Simulation summary

| compound | symmetry | case | functional | remark | result |
|---|---|---|---|---|---|
| amorphous In-Ga-Zn oxide (In:Ga:Zn = 1:1:2) | - | O atom (bonded to 2 In and 2 Zn; 2.96 Å from the defect) at interstitial H (charge -1; as H on metal; nearest metals Zn at 1.7 Å, In at 2.1 Å, Zn at 2.3 Å, Ga at 2.6 Å and In at 3.2 Å) | r2SCAN meta-GGA | not checked against measurements; a learned potential made the glass; usually not the lowest form at this charge; without the cell's charged background, about 0.2 eV higher per unit of positive charge; with the core hole its sign may differ | initial-state O 1s binding-energy shift (relative to its element's mean in the defect-free film) -0.32 eV; initial-state O 1s binding-energy shift (relative to the same atom without the defect) 0.00 eV |
| dissociative electron capture by gaseous TiCl(OH) to give Ti(OH) + Cl⁻ | - | - | B2GP-PLYP-D3(BJ)//ωB97X-D3(BJ) | not checked against measurements; a ground state's spin is unsure | thermochemical threshold energy at 0 K 1.76 eV |
| HfZrO4 | Cmmm | interstitial W | HSE06 hybrid DFT | - | distance from the W atom to its nearest neighbour, O (charge +6) 1.87 Å; distance from the W atom to its nearest neighbour, O (charge +5) 1.90 Å; distance from the W atom to its nearest neighbour, O (charge +4) 2.01 Å; distance from the W atom to its nearest neighbour, O (charge +3) 2.05 Å; distance from the W atom to its nearest neighbour, O (charge +2) 2.07 Å; distance from the W atom to its nearest neighbour, O (charge +1) 2.14 Å |
| Ge(100)-(2×1), with one OH and one H on each dimer, and every OH on the same side of the row | - | surface O atom (bonded to Ge, and to Hf of the adsorbate; level with the adsorbate-free surface's top heavy atom) beside the adsorbed product of the step O-H* + Hf(NEtMe)4 → O-Hf(NEtMe)3* + HNEtMe, coverage 0.78 per nm² | r2SCAN ΔSCF on r2SCAN+rVV10 geometries | its lab check passed, but had no case like this; the product may have lower forms | core-level O 1s binding energy (from the vacuum level of the adsorbate-free surface, calibrated to one measured line) 534.75 eV |